DFT results

scandia (R-3c, rhombohedral); HSE06; calculated band gap 6.04 eV [measured: Sc2O3 (cubic, Ia-3): band gap 6.0 eV]
BiCdS2Br (C2/m, monoclinic), start: r²SCAN; GW (G0W0 from r2SCAN); calculated band gap 2.74 eV